4H-silicon carbide in P6$_3$mc, No. 186, substitutional N impurity at the C site, 4H polytype, C(h) site, q = +1, no phonon-carrier scattering, defect concentration 1×10²⁰ cm⁻³, directionally averaged by PBEsol (partly with r²SCAN force constants) + T-matrix and Boltzmann transport (remark: the same calculation in r2SCAN missed its lab check on dopants that give free carriers; the defect's scattering is probably a little low) → lattice thermal conductivity κ$_L$ at 300 K including only the force-constant perturbation of the defect 412 W/mK
cubic boron arsenide in F$\bar{4}$3m, No. 216, Li at an interstitial site, [defect] = 1×10²⁰ cm⁻³, q = +1, ignoring scattering from mobile carriers by PBEsol (partly with r²SCAN force constants) + T-matrix and Boltzmann transport (remark: the same calculation in r2SCAN missed its lab check on dopants that give free carriers) → phonon thermal conductivity k$_{ph}$ at 300 K for a Casimir length of 20 nm 21.0 W/mK, phonon thermal conductivity k$_{ph}$ at 300 K for a Casimir length of 100 nm 69.2 W/mK, phonon thermal conductivity k$_{ph}$ at 300 K for a Casimir length of 1000 nm 185 W/mK
magnesia, substitutional As impurity at the O site, +1 charge state with 2 unpaired e⁻, excluding scattering by free carriers by r²SCAN + T-matrix and Boltzmann transport (remark: this method missed its lab check on dopants that give free carriers; the defect's scattering is probably a little low; leaves out scattering by the defect's spin or reorientation) → κ$_L$ at 300 K with 1 × 10¹⁷ defects/cm³ 53.7 W/mK, κ$_{ph}$ (T = 300 K, n$_{def}$ = 1 × 10¹⁸ cm⁻³) 53.3 W/mK, lattice thermal conductivity at 300 K for a defect concentration of 1 × 10¹⁹ cm⁻³ 49.5 W/mK, lattice thermal conductivity at 300 K for a defect concentration of 1 × 10²⁰ cm⁻³ 33.6 W/mK, lattice thermal conductivity at 300 K for a defect concentration of 1 × 10²¹ cm⁻³ 13.6 W/mK
gallium(III) arsenide, substitutional Sb impurity at the Ga site, q = +1, S = 1/2, n$_{def}$ = 1 × 10²⁰ cm⁻³, no scattering by free electrons or holes by r²SCAN + T-matrix and Boltzmann transport (remark: this method missed its lab check on dopants that give free carriers; the defect's scattering is probably a little low; leaves out scattering by the defect's spin or reorientation) → lattice thermal conductivity κ$_L$ at 300 K including only the force-constant perturbation of the defect 20.7 W/mK
beta-gallia in C2/m, No. 12, substitutional Se impurity at the O site, O site (CN = 3, incl. 2 Ga_oct), charge 0, direction-averaged by HSE06 (partly with r²SCAN force constants) + T-matrix and Boltzmann transport (remark: the same calculation in r2SCAN missed its lab check) → κ$_L$ at 300 K with 1 × 10¹⁷ defects/cm³ 16.2 W/mK, κ$_{ph}$ (T = 300 K, n$_{def}$ = 1 × 10¹⁸ cm⁻³) 16.2 W/mK, lattice thermal conductivity at 300 K for a defect concentration of 1 × 10¹⁹ cm⁻³ 16.0 W/mK, lattice thermal conductivity at 300 K for a defect concentration of 1 × 10²⁰ cm⁻³ 14.3 W/mK, lattice thermal conductivity at 300 K for a defect concentration of 1 × 10²¹ cm⁻³ 9.11 W/mK
rutile stannic oxide in P4$_2$/mnm, No. 136, substitutional Y impurity at the Sn site, -1 charge state, 1 × 10²⁰ defects per cm³, excluding scattering by free carriers, isotropic average by HSE06 (partly with r²SCAN force constants) + T-matrix and Boltzmann transport (remark: the same calculation in r2SCAN missed its lab check on dopants that give free carriers; the defect's scattering is probably a little low) → phonon thermal conductivity k$_{ph}$ at 300 K for a Casimir length of 20 nm 11.2 W/mK, phonon thermal conductivity k$_{ph}$ at 300 K for a Casimir length of 100 nm 20.7 W/mK, phonon thermal conductivity k$_{ph}$ at 300 K for a Casimir length of 1000 nm 32.5 W/mK
C in Fd-3m, Cr on C's site, neutral, 2 unpaired electrons, 1e20 defects/cm³ by r²SCAN + T-matrix and Boltzmann transport (remark: this method missed its lab check; leaves out scattering by the defect's spin or reorientation) → phonon thermal conductivity k$_{ph}$ at 300 K for a Casimir length of 20 nm 61.9 W/mK, phonon thermal conductivity k$_{ph}$ at 300 K for a Casimir length of 100 nm 163 W/mK, phonon thermal conductivity k$_{ph}$ at 300 K for a Casimir length of 1000 nm 307 W/mK
ZnInGaO4 in R3m, Si on In's site, ordered model, charge +1, no free-carrier scattering, averaged over directions by r²SCAN + T-matrix and Boltzmann transport (remark: this method missed its lab check on dopants that give free carriers; the defect's scattering is probably a little low; the real, disordered material conducts heat much less well) → κ$_L$ at 300 K with 1 × 10¹⁷ defects/cm³ 24.8 W/mK, κ$_{ph}$ (T = 300 K, n$_{def}$ = 1 × 10¹⁸ cm⁻³) 24.7 W/mK, lattice thermal conductivity at 300 K for a defect concentration of 1 × 10¹⁹ cm⁻³ 24.4 W/mK, lattice thermal conductivity at 300 K for a defect concentration of 1 × 10²⁰ cm⁻³ 21.8 W/mK, lattice thermal conductivity at 300 K for a defect concentration of 1 × 10²¹ cm⁻³ 13.9 W/mK
wurtzite beryllia, substitutional P impurity at the Be site, [defect] = 1×10²⁰ cm⁻³, q = +3, ignoring scattering from mobile carriers by r²SCAN + T-matrix and Boltzmann transport (remark: this method missed its lab check on dopants that give free carriers; the defect's scattering is probably a little low) → lattice thermal conductivity perpendicular to the c axis at 300 K 143 W/mK, lattice contribution to the thermal conductivity in the c direction at 300 K 144 W/mK
diamond-cubic Ge in Fd-3m, Se on Ge's site, neutral, 1e20 defects/cm³ by PBEsol (partly with r²SCAN force constants) + T-matrix and Boltzmann transport (remark: the same calculation in r2SCAN missed its lab check; rough, as its electronic state depends on the k-points; the host's gap nearly or wholly closes in this functional; the force constants are rough) → phonon thermal conductivity k$_{ph}$ at 300 K for a Casimir length of 20 nm 5.98 W/mK, phonon thermal conductivity k$_{ph}$ at 300 K for a Casimir length of 100 nm 11.1 W/mK, phonon thermal conductivity k$_{ph}$ at 300 K for a Casimir length of 1000 nm 18.3 W/mK
aluminum antimonide, substitutional C impurity at the Sb site, [defect] = 1×10²⁰ cm⁻³, q = -1, ignoring scattering from mobile carriers by HSE06 (partly with r²SCAN force constants) + T-matrix and Boltzmann transport (remark: the same calculation in r2SCAN missed its lab check on dopants that give free carriers) → lattice thermal conductivity κ$_L$ at 300 K in the mass-only approximation for defect scattering 33.9 W/mK
zinc blende GeSi, substitutional Mg impurity at the Si site, ordered model, q = -2, n$_{def}$ = 1×10²⁰ cm⁻³, without phonon-carrier scattering by PBEsol (partly with r²SCAN force constants) + T-matrix and Boltzmann transport (remark: the same calculation in r2SCAN missed its lab check on dopants that give free carriers; the change in the bonds probably reaches beyond the atoms calculated; the real, disordered material conducts heat much less well) → lattice thermal conductivity κ$_L$ at 300 K in the mass-only approximation for defect scattering 108 W/mK, lattice thermal conductivity κ$_L$ at 300 K including only the force-constant perturbation of the defect 41.8 W/mK
monoclinic ZrO2 in P21/c, In on Zr's site, charge -1, no free-carrier scattering, 1e20 defects/cm³, axes a < b < c by r²SCAN + T-matrix and Boltzmann transport (remark: this method missed its lab check on dopants that give free carriers; the defect's scattering is probably a little low; the host's anharmonic force constants fit less well than usual) → κ$_{ph}$ (∥ a, 300 K) 9.93 W/mK, κ$_L$ along b at 300 K 11.6 W/mK, lattice thermal conductivity perpendicular to the ab plane at 300 K 8.86 W/mK
alpha-Al2O3 in R-3c, F on O's site, charge -1, F relaxed off the site, like an interstitial beside a vacancy, no free-carrier scattering, 1e20 defects/cm³, averaged over directions by r²SCAN + T-matrix and Boltzmann transport (remark: this method missed its lab check on dopants that give free carriers) → lattice thermal conductivity κ$_L$ at 300 K in the mass-only approximation for defect scattering 39.4 W/mK
zinc-blende AlAs in F-43m, Be on Al's site, charge -1, no free-carrier scattering, 1e20 defects/cm³ by r²SCAN + T-matrix and Boltzmann transport (remark: this method missed its lab check on dopants that give free carriers; the defect's scattering is probably a little low) → phonon thermal conductivity k$_{ph}$ at 300 K for a Casimir length of 20 nm 8.61 W/mK, phonon thermal conductivity k$_{ph}$ at 300 K for a Casimir length of 100 nm 22.9 W/mK, phonon thermal conductivity k$_{ph}$ at 300 K for a Casimir length of 1000 nm 52.2 W/mK
beta-silicon nitride, substitutional Al impurity at the Si site, -1 charge state, 1 × 10²⁰ defects per cm³, excluding scattering by free carriers, isotropic average by r²SCAN + T-matrix and Boltzmann transport (remark: this method missed its lab check on dopants that give free carriers; the defect's scattering is probably a little low; this method makes the pure crystal's conductivity far too high) → lattice thermal conductivity κ$_L$ at 300 K including only the force-constant perturbation of the defect 162 W/mK
argutite (germanium oxide), substitutional S impurity at the O site, charge state 0, defect concentration 1×10²⁰ cm⁻³, orientational average by PBEsol (partly with r²SCAN force constants) + T-matrix and Boltzmann transport (remark: the same calculation in r2SCAN missed its lab check) → lattice thermal conductivity κ$_L$ at 300 K in the mass-only approximation for defect scattering 43.8 W/mK, lattice thermal conductivity κ$_L$ at 300 K including only the force-constant perturbation of the defect 36.3 W/mK
BN in F-43m, Zn on B's site, charge -1, no free-carrier scattering, 1e20 defects/cm³ by PBEsol (partly with r²SCAN force constants) + T-matrix and Boltzmann transport (remark: the same calculation in r2SCAN missed its lab check on dopants that give free carriers; the defect's scattering is probably a little low) → phonon thermal conductivity k$_{ph}$ at 300 K for a Casimir length of 20 nm 57.6 W/mK, phonon thermal conductivity k$_{ph}$ at 300 K for a Casimir length of 100 nm 140 W/mK, phonon thermal conductivity k$_{ph}$ at 300 K for a Casimir length of 1000 nm 237 W/mK
wurtzite AlN in P63mc, As on N's site, neutral, 1e20 defects/cm³, averaged over directions by HSE06 (partly with r²SCAN force constants) + T-matrix and Boltzmann transport (remark: the same calculation in r2SCAN missed its lab check) → phonon thermal conductivity k$_{ph}$ at 300 K for a Casimir length of 20 nm 27.5 W/mK, phonon thermal conductivity k$_{ph}$ at 300 K for a Casimir length of 100 nm 54.4 W/mK, phonon thermal conductivity k$_{ph}$ at 300 K for a Casimir length of 1000 nm 84.3 W/mK
wurtzite GaN in P63mc, Ni on Ga's site, neutral, 3 unpaired electrons, averaged over directions by HSE06 (partly with r²SCAN force constants) + T-matrix and Boltzmann transport (remark: the same calculation in r2SCAN missed its lab check; leaves out scattering by the defect's spin or reorientation) → κ$_L$ at 300 K with 1 × 10¹⁷ defects/cm³ 239 W/mK, κ$_{ph}$ (T = 300 K, n$_{def}$ = 1 × 10¹⁸ cm⁻³) 238 W/mK, lattice thermal conductivity at 300 K for a defect concentration of 1 × 10¹⁹ cm⁻³ 237 W/mK, lattice thermal conductivity at 300 K for a defect concentration of 1 × 10²⁰ cm⁻³ 223 W/mK, lattice thermal conductivity at 300 K for a defect concentration of 1 × 10²¹ cm⁻³ 157 W/mK
cubic boron phosphide, Cr at an interstitial site, electrically neutral by r²SCAN + T-matrix and Boltzmann transport (remark: this method missed its lab check) → κ$_L$ at 300 K with 1 × 10¹⁷ defects/cm³ 471 W/mK, κ$_{ph}$ (T = 300 K, n$_{def}$ = 1 × 10¹⁸ cm⁻³) 456 W/mK, lattice thermal conductivity at 300 K for a defect concentration of 1 × 10¹⁹ cm⁻³ 361 W/mK, lattice thermal conductivity at 300 K for a defect concentration of 1 × 10²⁰ cm⁻³ 174 W/mK, lattice thermal conductivity at 300 K for a defect concentration of 1 × 10²¹ cm⁻³ 61.4 W/mK
zinc(II) oxide, H at an interstitial site, [defect] = 1×10²⁰ cm⁻³, q = +1, ignoring scattering from mobile carriers by r²SCAN + T-matrix and Boltzmann transport (remark: this method missed its lab check on dopants that give free carriers; the defect's scattering is probably a little low; rough, as an atom is too loosely held to be harmonic) → lattice thermal conductivity perpendicular to the c axis at 300 K 27.3 W/mK, lattice contribution to the thermal conductivity in the c direction at 300 K 30.2 W/mK
wurtzite InN in P63mc, Ge on In's site, charge +1, no free-carrier scattering, averaged over directions by r²SCAN + T-matrix and Boltzmann transport (remark: this method missed its lab check on dopants that give free carriers; the defect's scattering is probably a little low) → κ$_L$ at 300 K with 1 × 10¹⁷ defects/cm³ 118 W/mK, κ$_{ph}$ (T = 300 K, n$_{def}$ = 1 × 10¹⁸ cm⁻³) 116 W/mK, lattice thermal conductivity at 300 K for a defect concentration of 1 × 10¹⁹ cm⁻³ 104 W/mK, lattice thermal conductivity at 300 K for a defect concentration of 1 × 10²⁰ cm⁻³ 69.1 W/mK, lattice thermal conductivity at 300 K for a defect concentration of 1 × 10²¹ cm⁻³ 29.9 W/mK
zinc blende aluminium phosphide by HSE06 (partly with r²SCAN force constants) + Boltzmann transport (3- and 4-phonon scattering) (remark: only informally compared with measurements) → phonon thermal conductivity of the isotopically pure crystal at 300 K 105 W/mK